Calculated properties

second transition state in the aqueous cleavage of the B-O bond of B(OH)2-OSi(OH)3 (a cluster model of borosilicate glass) by water (helped by acetic acid), 3 further explicit waters, etchant at 1 mol/L, associative path; at this point: 2 H transfers
functional: ωB97M-V/SMD//B3LYP-D4
B–O(leaving group) Wiberg bond index: 0.60
central B atomic charge (IAO): 0.89 e
IAO charge on the leaving O: -0.80 e

ligand-exchange intermediate for AlCl3(g) + BH3(g) → AlHCl2(g) + BH2Cl(g), total spin 0, having both the existing and the new bonds
functional: ωB97X-D3(BJ)
relative entropy at 298 K and 1 bar (vs. separated reactants): -134.0 J/(mol K)
aluminum–boron interatomic distance for the additional bond joining the reactants: 2.39 Å
Mayer bond order of the additional Al–B bond between the two reactants: 0.23
Hirshfeld partial charge summed over the first reactant's atoms: 0.12 e

otherwise clean Ge(001)-2×1 with its in-plane lattice constant strained by −1.5%, reaction H* + H* → H2(g) (recombinative desorption) at neighbouring atoms of two dimers in one row (Ge-H and Ge-H), cell cross-section 2.48 nm² parallel to the surface
functional: RPBE//r2SCAN+rVV10
remark: not checked against measurements
energy change of reaction, final state = separated products: 0.44 eV
reaction energy to the adsorbed products, before desorption: 0.46 eV
desorption energy E_des (gaseous product): -0.02 eV

zirconium telluride Zr5Te4 in I4/m, r²SCAN geometry
functional: hybrid DFT (HSE06)
(ρ₀λ)_a, constant mean free path: 24.5 ×10⁻¹⁶ Ω m²
resistivity–mean free path product for transport along c, constant-λ approximation: 26.1 ×10⁻¹⁶ Ω m²
ρ×λ figure of merit (constant mean free path, from the isotropic average of the conductivity tensor): 25.0 ×10⁻¹⁶ Ω m²

orthorhombic Pt3Si, structure optimized with r2SCAN, axes chosen so that b > a > c
functional: r2SCAN + Boltzmann transport with a constant mean free path
remark: this method missed its lab check; a component's sign depends on the scattering that is assumed; the bands' parts of the mean Hall coefficient nearly cancel, so unequal scattering could change even its sign
ordinary RH at 295 K (H ∥ a, low-field limit, negative if electron-like): 5.48 ×10⁻¹⁰ m³/C
ordinary RH (B ∥ b, B → 0, 295 K): -0.609 ×10⁻¹⁰ m³/C
ordinary weak-field Hall coefficient at 295 K with the field along the c axis (negative for electron-like carriers): 10.4 ×10⁻¹⁰ m³/C
directionally averaged low-field Hall coefficient R0 at T = 295 K: 5.08 ×10⁻¹⁰ m³/C

gas-phase dissociative attachment (e + CH3CHF2 → CH3⁻ + CHF2), parent molecule: 1,1-difluoroethane
functional: ωB97M-V//ωB97X-D3(BJ)
remark: not checked against measurements
thermodynamic threshold (T = 0 K): 4.09 eV

triclinic iridium ditelluride in P-1, r2SCAN-relaxed structure, a < b < c
functional: r2SCAN + SOC
remark: without dispersion, so weakly bound layers or chains may lie too far apart
mean Fermi velocity vF: 5.28 ×10⁵ m/s

Si(100)-(2×1), with one H on each dimer atom, 3-hexyne adsorbed, 1.18 nm² cell
functional: r2SCAN+rVV10
change in the cell's dipole moment on adsorption (positive if its positive end points outward): 0.06 e Å
ZPE correction to the adsorption energy: 0.02 eV
entropy change on adsorption (harmonic approximation, 250 °C, 1 bar): -155 J/(mol K)

rocksalt SrO, stress-free, space group Fm-3m, pseudocubic axes a ≤ b ≤ c
functional: r2SCAN+rVV10
remark: this method missed its lab check
soft phonon frequency for polarization along a: 221 cm⁻¹
soft-mode frequency (E ∥ b): 221 cm⁻¹
soft TO mode frequency for E ∥ c: 221 cm⁻¹
soft-mode share of the a-axis lattice permittivity: 1
soft-mode fraction of the ionic dielectric constant along b: 1
relative weight of the soft mode in the phonon part of the permittivity (E ∥ c): 1

amorphous SiO2 film surface with an areal OH density of 4.1/nm², reaction [C4H10O2Si]H* + MoO2Cl2 → [C4H10O2Si]MoO2Cl* + HCl at a full inhibitor layer of butyltrihydroxysilane (bound by Si(nBu)(OH)3 + H* → SiC4H11O2* + H2O; 2.8 per nm²), less one molecule per cell,, cell footprint 1.45 nm²
functional: r2SCAN+rVV10
remark: not checked against measurements; one patch of a glass that a learned potential made; the slab has a lower form
ΔEr for forming the adsorbed products from the non-interacting reactants: -0.80 eV

vapor-phase elimination of atomic O from POBr2 to give PBr2
functional: ωB97M-V//ωB97X-D3(BJ)
remark: not checked against measurements
bond cleavage energy at 0 K: 4.81 eV

MgO in Fm-3m, vacancy of Mg next to interstitial H, charge 0, spin 1/2, about C4v symmetry, nucleus: Mg with 6 O at 2.01 to 2.23 Å, 2.23 Å from the atom with the most spin
functional: hybrid DFT (HSE06)
remark: HSE06, which gave the structure, may spread the hole too far; the isotropic part lacks core polarization
smallest-magnitude principal value of the ²⁵Mg hyperfine tensor: 4.01 MHz
principal value of A(²⁵Mg) with the second-largest magnitude: 6.45 MHz
largest-magnitude ²⁵Mg A-tensor eigenvalue: 6.45 MHz

CH3N(CH2)CH2CH2N(CH3)CH3 adsorbed on Co/Si-terminated CoSi(100)
functional: rev-vdW-DF2
total net Bader charge summed over the adsorbate atoms: -0.50 e
ΔΦ upon adsorption (1 adsorbate per 1.17 nm²): -1.39 eV
top harmonic vibrational frequency of the adsorbed species: 3039 cm⁻¹

oxygen vacancy in amorphous indium–gallium–zinc oxide (In:Ga:Zn atomic ratio 2:1:2), realization no. 7 of the 161-atom cell
functional: HSE06 + transition-state theory with r2SCAN prefactors
remark: a learned potential made the glass; not checked against measurements; the highest saddle's energy is only estimated
common logarithm of the defect's diffusion coefficient in cm² s⁻¹, charge state +2, 100 °C: -19.0
common logarithm of the defect's diffusion coefficient in cm² s⁻¹, charge state +2, 200 °C: -15.1
common logarithm of the defect's diffusion coefficient in cm² s⁻¹, charge state +2, 300 °C: -12.6
common logarithm of the defect's diffusion coefficient in cm² s⁻¹, charge state +2, 400 °C: -10.9

amorphous In-Ga-Zn-O (In:Ga:Zn = 4:2:3), O vacancy (charge +1; the missing O was bonded to 1 In, 1 Ga and 2 Zn; nearest metals Ga at 1.7 Å, Zn at 2.1 Å, Zn at 2.2 Å, In at 2.4 Å and Zn at 3.5 Å)
functional: DFT (r2SCAN)
remark: not checked against measurements; a learned potential made the glass; this form is never the stable one in HSE06
standard deviation of the complete electron paramagnetic resonance line shape from hyperfine coupling to indium, gallium and hydrogen nuclei: 71.6 mT
standard deviation of the complete electron paramagnetic resonance line shape from hyperfine coupling to all indium, gallium and hydrogen nuclei but the single largest contributor: 18.0 mT
participation ratio P of the spin distribution (~170-atom cell, whole cell = 1): 0.046

a-InGaZnO4 (cooling rate 270 K/ps), H atom (neighbours Zn at 1.63 Å (which has 3 O), Zn at 1.70 Å (4 O); nearest O at 2.74 and 2.79 Å) at an O vacancy holding two H (charge +2; as one H on metal and a hydroxyl; the missing O was bonded to 2 In and 2 Zn; nearest metals Zn at 1.7 Å, Zn at 1.9 Å, In at 2.9 Å, In at 3.4 Å and Ga at 3.5 Å)
functional: HSE06 on r2SCAN geometries
remark: such values missed their lab check, which had only other elements; a learned potential made the glass; includes a lasting rearrangement of the glass
nuclear quadrupole coupling constant C_Q of ²H: 0.065 MHz
quadrupolar asymmetry: 0.46

W(110) with 8.0×10¹⁴ cm⁻² F adsorbed on the terrace, etch step *WO2 + *F → WO2F(g) (the W is an adatom, and takes F from the terrace), simulation cell with a 1.13 nm² cross-section parallel to the surface
functional: transition-state theory on rev-vdW-DF2//r2SCAN+rVV10
remark: not checked against measurements; a higher saddle may lie on the way; the products lie above the transition state
base-10 logarithm of the rate constant over the barrier, in s⁻¹, at 25 °C: -3.2
base-10 logarithm of the rate constant over the barrier, in s⁻¹, at 250 °C: 3.7
base-10 logarithm of the rate constant over the barrier, in s⁻¹, at 600 °C: 7.3

gaseous Ru(PH3), name: (phosphine)ruthenium
functional: B2GP-PLYP-D3(BJ)//ωB97X-D3(BJ)
remark: not checked against measurements; a species has a lower, rearranged form
IE_v: 6.46 eV
adiabatic IP: 6.26 eV
vertical EA: 0.51 eV

electron-induced dipolar dissociation of gaseous W(CF3)F5 into F⁻ and rearranged W(CF3)F4⁺
functional: B2GP-PLYP-D3(BJ)//ωB97X-D3(BJ)
remark: not checked against measurements
thermodynamic threshold (T = 0 K): 10.00 eV

a-InGaZnO (In:Ga:Zn = 1:2:1) with one O atom replaced by N, averaged over sites
functional: DFT (r2SCAN)
remark: a learned potential made the glass; not checked against measurements, and a related check on crystals missed; a single hole may be bound too weakly
E_CBM - E(+1/0): 0.93 eV
E_CBM - E(0/-1): 0.61 eV
E(+1/0) - E_VBM: 0.65 eV
E(0/-1) - E_VBM: 0.97 eV

acetic acid adsorbed on bare TiN(111), ending in Ti, coverage 1.08 per nm², reacted: split into C2H3O2 (on Ti) and H (on Ti), 1 O-H bond opened
functional: rev-vdW-DF2
remark: the same calculation in r2SCAN+rVV10 missed its lab check; other products may be lower
adsorption energy of the reacted state relative to the gas-phase molecule (negative if exothermic): -5.22 eV

CoCp2 adsorbed on hydroxylated rutile SnO2(110), with 4.7 terminal OH and 4.7 bridging OH per nm², coverage 0.78 per nm², intact
functional: r2SCAN+rVV10
remark: not checked against measurements; a self-trapped state could be lower; the gap nearly closes, so it's sensitive to the cell and method; depends on the slab's thickness
E_ads (negative for stable adsorption): -1.25 eV

Si0.5Ge0.5(100) with all dimers as OH–Si–Ge–H, alternating in orientation along the row, reacted CO2 (inserted into a surface Ge-Si bond), surface concentration Γ = 0.82 nm⁻²
functional: r2SCAN on r2SCAN+rVV10 geometries
remark: one random arrangement of the alloy; other products may be lower
adsorbate-induced VL shift vs. the surface before adsorption: 0.35 eV

borosilicate glass Si-O scission by HF (aqueous, cluster model Si(OH)3-OB(OH)2), 3 additional explicit water molecules, 1 M etchant, associative mechanism
functional: ωB97M-V/SMD//B3LYP-D4
remark: this method missed its lab check
complexation free energy at 25 °C (reactant complex minus separated reactants): 12.1 kJ/mol
Gibbs free energy of the first transition state (Si-F bond formation) relative to the separated reactants at 25 °C: 63.2 kJ/mol
ΔG of the first intermediate (adduct) vs. separated reactants at 25 °C: 29.5 kJ/mol
relative Gibbs energy of the adduct INT2 (25 °C, separated reactants as zero): 30.3 kJ/mol
ΔGPC relative to isolated reactants (T = 25 °C): -3.6 kJ/mol

rock salt AlN with Zn on 4.17% of the cation sites and Zr on 4.17% of the cation sites, stress-free, one quasi-random Al44Zn2Zr2N48 cell
functional: DFT-LDA
remark: not checked against measurements
cell parameter a: 4.057 Å

an isolated pair of neutral He and Y atoms, lowest electronic state found, positive if the Y end is positive
functional: scalar-relativistic r2SCAN
dipole moment at a separation of 0.3 Å: 0.28 D
dipole moment at a separation of 0.35 Å: 0.16 D
dipole moment at a separation of 0.4 Å: 0.04 D
dipole moment at a separation of 0.45 Å: 0.09 D
dipole moment at a separation of 0.5 Å: 0.26 D
dipole moment at a separation of 0.6 Å: 0.75 D

hexagonal close-packed ruthenium metal, point defect Ge_{Ru}
functional: DFT (PBEsol)
remark: this method missed its lab check
ΔEf at a hydrostatic volume change ΔV/V0 = -1.5%: 27 meV
ΔEf at a hydrostatic volume change ΔV/V0 = +1.5%: -32 meV
change in defect formation energy at -2% biaxial strain in the (001) plane: -23 meV
change in defect formation energy at +2% biaxial strain in the (001) plane: -38 meV
formation energy change ΔE_form (uniaxial stress ∥ [100], -1% strain): -4 meV
formation energy change ΔE_form (uniaxial stress ∥ [100], +1% strain): -5 meV

monoclinic ZrO2 in P21/c, interstitial O next to interstitial O, charge +1, spin 1/2, about C1 symmetry, nucleus: Zr with 8 O at 2.10 to 2.28 Å, 2.22 Å from the atom with the most spin
functional: r2SCAN on HSE06 geometries
remark: the isotropic part is numerically unsure by about 3 MHz; the isotropic part lacks core polarization; in a test radical the isotropic part was over 25% off the all-electron value
isotropic hyperfine parameter a for zirconium-91: 7.55 MHz

gas-phase dissociative ionization e⁻ + Ru(allyl)Cl(CO)3 → RuCl(CO)3⁺ + allyl + 2 e⁻
functional: r2SCAN-D4//ωB97X-D3(BJ)
remark: not checked against measurements
thermodynamic threshold (T = 0 K): 10.41 eV

Au adatom on Ag(111), unreacted on the surface
functional: r2SCAN+rVV10
remark: this method missed its lab check
energy released on adsorbing a free atom from vacuum (positive if exothermic): 3.10 eV

bare (-111) surface of the monoclinic polymorph of HfO2, ordered monolayer of the amine C4H11N (R-NH2 → RNH2*, R = butyl), 2.29 molecules per square nanometre, with 1 in the computational cell
functional: optB88-vdW on rev-vdW-DF2 geometries
remark: this kind of calculation missed its lab check; such changes were mostly too negative
ΔWF upon coating (vacuum-level offset, band bending not included): -1.44 eV

gas-phase addition pathway from MoO2Br2 + BCl3 to MoO(BCl2O)Br2Cl
functional: transition-state theory with Eckart tunneling on PW6B95-D3(BJ)//ωB97X-D3(BJ)
remark: not checked against measurements; may be far slower at low pressure
log10 k_HPL at 100 °C (k in cm³/molecule/s): -16.7
log10 k_HPL at 200 °C (k in cm³/molecule/s): -16.4
log10 k_HPL at 300 °C (k in cm³/molecule/s): -16.2
log10 k_HPL at 400 °C (k in cm³/molecule/s): -16.1